Ta4TeSe (P4mm) by r2SCAN+D4 → ρ 12.61 g/cc, E_compound − E_competing phases 22 meV atom⁻¹, DOS at the Fermi level 0.79 per eV per atom
pre-perovskite PbTiO3 by r2SCAN+U → ρ 6.81 g/cc, E_compound − E_competing phases 7 meV atom⁻¹ [observed: PbTiO3 (macedonite, tetragonal, P4mm): density = 7.82 g/cm³ (natural mineral)]
LiYbBi (Pnma) by r2SCAN+rVV10 → ρ 8.71 g/cc, E_compound − E_competing phases -61 meV atom⁻¹, cohesive energy of the solid 3.03 eV atom⁻¹, DOS at the Fermi level 0.22 per eV per atom
CuAlTeS (Cc) by DFT (r2SCAN) → ρ 4.62 g/cc, E_compound − E_competing phases 45 meV atom⁻¹, cohesive energy of the solid 3.83 eV atom⁻¹
Nb3Sb2Te5 (I-43m) by DFT (r2SCAN) → ρ 7.96 g/cc, E_compound − E_competing phases 4 meV atom⁻¹, cohesive energy of the solid 4.03 eV atom⁻¹
NaRuOBr4 (C2/m) by r2SCAN+rVV10 → ρ 4.63 g/cc, E_compound − E_competing phases 66 meV atom⁻¹, cohesive energy of the solid 3.22 eV atom⁻¹, DOS at the Fermi level 0.54 per eV per atom
Zr4Cu3As8 (P-42m) by DFT (r2SCAN) → ρ 7.20 g/cc, E_compound − E_competing phases 25 meV atom⁻¹, cohesive energy of the solid 4.57 eV atom⁻¹, DOS at the Fermi level 0.26 per eV per atom
Ba3Bi5 (Fdd2) by DFT (PBEsol) → ρ 8.05 g/cc, E_compound − E_competing phases -1 meV atom⁻¹, DOS at the Fermi level 0.46 per eV per atom
Co3RuO8 (Immm) by DFT (r2SCAN) → ρ 6.25 g/cc, E_compound − E_competing phases -5 meV atom⁻¹, cohesive energy of the solid 4.76 eV atom⁻¹, DOS at the Fermi level 0.25 per eV per atom
MnPd4 (I4/m) by DFT (r2SCAN) → ρ 10.71 g/cc, E_compound − E_competing phases 9 meV atom⁻¹, cohesive energy of the solid 4.22 eV atom⁻¹, DOS at the Fermi level 0.97 per eV per atom
AsTe16Se7O56 (Cm) by HSE06+D3 → ρ 4.95 g/cc, E_compound − E_competing phases 46 meV atom⁻¹
Cu16Cd7Si9Se24S8 (Cm), non-spin-polarized by r2SCANh → ρ 5.10 g/cc
Sn4Sb2P (R-3m) by r2SCAN+rVV10 → ρ 6.58 g/cc, E_compound − E_competing phases 24 meV atom⁻¹, cohesive energy of the solid 3.29 eV atom⁻¹, DOS at the Fermi level 0.30 per eV per atom
NiV9O15 (P-1) by r2SCAN+rVV10 → ρ 5.12 g/cc, E_compound − E_competing phases 25 meV atom⁻¹, cohesive energy of the solid 6.27 eV atom⁻¹
CaLaFeMoO6 (Pc) by r2SCAN+U → ρ 5.82 g/cc, E_compound − E_competing phases 17 meV atom⁻¹
La3Au8Al3 (C2/m) by DFT (r2SCAN) → ρ 11.61 g/cc, E_compound − E_competing phases 21 meV atom⁻¹, cohesive energy of the solid 4.34 eV atom⁻¹, DOS at the Fermi level 0.48 per eV per atom
Li2NiO3 (C2/m) by r2SCAN+U+rVV10 → ρ 4.28 g/cc, E_compound − E_competing phases -45 meV atom⁻¹
AgCSeO3F3 (R-3) by r2SCAN+rVV10 → ρ 3.69 g/cc, E_compound − E_competing phases 372 meV atom⁻¹, cohesive energy of the solid 3.76 eV atom⁻¹
cubic Li3Bi (Fm-3m) by r2SCAN+rVV10 → ρ 5.13 g/cc, cohesive energy of the solid 2.47 eV atom⁻¹ [observed: density = 5.03 g/cm³ (cubic, X-ray)]
Mg17InAl11 (Cm) by DFT (r2SCAN) → ρ 2.36 g/cc, E_compound − E_competing phases 9 meV atom⁻¹, cohesive energy of the solid 2.47 eV atom⁻¹, DOS at the Fermi level 0.31 per eV per atom
BaCuScTe3 (Cmcm), non-spin-polarized by DFT (r2SCAN) → ρ 5.87 g/cc, cohesive energy of the solid 4.15 eV atom⁻¹
YMg4Ga2 (P42/mnm) by DFT (r2SCAN) → ρ 3.59 g/cc, E_compound − E_competing phases 46 meV atom⁻¹, cohesive energy of the solid 2.66 eV atom⁻¹, DOS at the Fermi level 0.44 per eV per atom
Bi7FeGa16S32 (I4) by DFT (r2SCAN) → ρ 4.43 g/cc, E_compound − E_competing phases 27 meV atom⁻¹, cohesive energy of the solid 3.56 eV atom⁻¹
Sr23PtNb4O32 (Amm2) by DFT (r2SCAN) → ρ 4.94 g/cc, cohesive energy of the solid 5.63 eV atom⁻¹
SrCeN2 (R-3m) by r2SCAN+rVV10 → ρ 6.25 g/cc, E_compound − E_competing phases -119 meV atom⁻¹, cohesive energy of the solid 5.43 eV atom⁻¹
CaNi2Ge2 (I4/mmm) by r2SCAN+rVV10 → ρ 6.22 g/cc, cohesive energy of the solid 4.60 eV atom⁻¹, DOS at the Fermi level 0.586 per eV per atom
Cd2SnSiP4 (I-4) by r2SCAN+rVV10 → ρ 4.46 g/cc, E_compound − E_competing phases 3 meV atom⁻¹, cohesive energy of the solid 3.36 eV atom⁻¹
NiTiF6 (R-3) by r2SCAN+rVV10 → ρ 3.86 g/cc, E_compound − E_competing phases -41 meV atom⁻¹, cohesive energy of the solid 5.07 eV atom⁻¹
Pb2Bi2Te5 (P-3m1) by vdW-DF3-opt2 → ρ 7.86 g/cc, E_compound − E_competing phases 5 meV atom⁻¹ [observed: Pb2Bi2Te5 (Pb2Bi2Se5 type, P-3m1): density = 8.1 g/cm³ (film, from lattice parameters, electron diffraction)]
Mg8Hg3RhS12 (P1) by DFT (r2SCAN) → ρ 3.81 g/cc, E_compound − E_competing phases 117 meV atom⁻¹, cohesive energy of the solid 3.45 eV atom⁻¹
Ca3Zr2O7 (Cmc21) by DFT (r2SCAN) → ρ 4.26 g/cc, E_compound − E_competing phases 24 meV atom⁻¹, cohesive energy of the solid 6.64 eV atom⁻¹
NdCuAg (C2/m) by DFT (r2SCAN) → ρ 8.32 g/cc, E_compound − E_competing phases 9 meV atom⁻¹, DOS at the Fermi level 0.54 per eV per atom